HSE06 hybrid DFT run on LiLaS2 (No. 119) finished: calculated Eg = 1.7 eV
r2SCAN+rVV10 run on SeO2 (No. 6) finished: D_calc = 3.70 g/cm3, energy relative to competing phases = 42 meV per atom, atomization energy per atom = 3.51 eV per atom; vs experiment: SeO2 (downeyite, P42/mbc): density 4.161 g/cm³ (X-ray)
r2SCAN+rVV10 run on Cu2IO6 (P42/mnm) finished: total magnetic moment per atom = 0.0 Bohr magnetons per atom
r2SCAN+rVV10 run on CdZn2CrTe4 (No. 23) finished: D_calc = 5.58 g/cm3, energy relative to competing phases = 103 meV per atom, atomization energy per atom = 2.70 eV per atom, DOS at EF = 0.11 per eV per atom
GGA-PBE run on GdMnSi (No. 129) finished: largest site-resolved magnetic moment = 7.09 Bohr magnetons, μ_0M_s = 1.11 T, magnitude of the spin polarization at the Fermi level = 43 %, energy advantage of parallel spin alignment over the best alternative arrangement = -10 meV per magnetic atom; vs experiment: saturation moment per atom 1.7 μB (PbFCl type, 77 K, magnetisation)
r2SCAN+rVV10 run on K2Mg(SeO3)2 (No. 166) finished: D_calc = 3.69 g/cm3, energy relative to competing phases = -16 meV per atom, atomization energy per atom = 4.15 eV per atom
GGA-PBE run on MgScO(BO3) (No. 12) finished: formation energy from the elements = -2.9 eV per atom
r2SCAN meta-GGA run on lithiated spinel LiVO2 finished: largest site-resolved magnetic moment = 1.40 Bohr magnetons, μ_0M_s = 0.00 T